Computed values

compound & case & functional & remark & log10 of the uptake rate on TiN(100) over that on SiO2 (150 °C) & log10 of the uptake rate on TiN(100) over that on SiO2 (250 °C) & log10 of the uptake rate on TiN(100) over that on SiO2 (350 °C) \\
\hline
TiN(100) (bare) versus OH-terminated a-SiO$_2$ at 4.1 per nm² & initial uptake of bis(cyclopentadienyl)ruthenium after the inhibitor aniline (100 Pa; a full layer wherever it stays), P$_{prec}$ = 10 Pa & transition-state theory on rev-vdW-DF2//r2SCAN+rVV10 (no better than guessing on published processes) & this method missed its lab check on sticking probabilities; first steps on ideal surfaces, not a film's selectivity; one patch of a glass that a learned potential made; the slab has a lower form; this approach missed its lab check on selectivity; uptake on TiN(100) may be too low & -25.5 & -21.4 & -18.6 \\